With DFT-r2SCAN, we obtain for Fr4TlBr5 (I4, No. 79) (remark: doubtful) an electron effective mass of 0.84 m_0.
Calculations on the (001) facet of PdAuBi4 (P21/c, No. 14) (10.2 Å slab) with vdW-DF2 yield a DOS within ~0.2 eV of EF of 0.476 states/eV per atom.
Calculations on the (110) facet of La2RhPdGe4 (Amm2, No. 38) (4.6 Å slab) with DFT-r2SCAN yield a surface energy per unit area of 1.18 J m⁻².
With AM05, we obtain for TiTa5Pt2 (P-4m2, No. 115) a ΔEf of -0.49 eV per atom.
With DFT-PBEsol, we obtain for a neutral vacancy on the Al sublattice (next to 8 Al, 2 Mo and 2 Ta) in TaNbMoAl9 (Fmm2, No. 42) (supercell size: 36 atoms, reference: pure elements) an E_f of 1.38 eV.
With PBEsol+DMFT, we obtain for Rh (R-3m, No. 166) a largest persistent d-electron local moment in the paramagnet of 0.155 μB, a largest instantaneous d-shell magnetic moment of 1.331 μB and a quasiparticle mass enhancement factor m*/mb of 1.242.
With HSEsol, we obtain for a two-dimensional crystal of MgSn3O4 (C2/m, No. 12) (1-layer) a theoretical E_gap of 3.11 eV.
With DFT-r2SCAN, we obtain for a neutral Mo-on-Al antisite in WMo5Al2 (P-4m2) (32-atom cell) an average outward relaxation of the first-neighbor shell around the defect of 0.014 angstrom and a largest displacement of a host atom of 0.022 angstrom.
With DFT-r2SCAN, we obtain for a two-dimensional crystal of WSe2 an ionization potential (IP) of 5.33 eV.
Calculations on the (10-10) surface of Mg3Y3AuCu2 (P-62m) (19.2 Å film) with r2SCAN+SOC yield a theoretical E_gap of 0.00 eV.
With DFT-PBEsol, we obtain for a (10-10)-cut slab of Hf2Ni4ZnGa (about 10 Å thick, with cobalt in place of the outermost nickel) a spin polarisation in the vicinity of the Fermi level of -21.29 % and a largest local spin magnetic moment μ_spin of 0.700 μB.
Calculations on Mg2Pd5Au5 (C2/m, No. 12) with DFT-r2SCAN yield a DOS within ~0.4 eV of EF of 0.347 states/eV per atom.
With TM, we obtain for Ga substituting for In in LaPd9In2 (P4/mmm, No. 123) (1/4 substitution) (remark: doubtful: it includes the strain energy of another functional's geometry) a ΔE_sub of 0.05 eV.
Calculations on the (11-20) surface of In3AlSb4 (P3m1) (9.1 Å film) with MS-B86bl yield a theoretical minimum vertical band gap of 1.308 eV.
With BEEF-vdW, we obtain for a neutral vacancy on the C sublattice in Y5C (R-3m, No. 166) (24-atom cell, Y-rich growth conditions) (remark: doubtful: it includes the strain energy of another functional's geometry) an E_f of 0.40 eV.
With DFT-PBEsol, we obtain for the (110) surface of Pt5Ag (P4/mmm) (5.9 Å film) a surface energy per unit area of 2.11 J m⁻².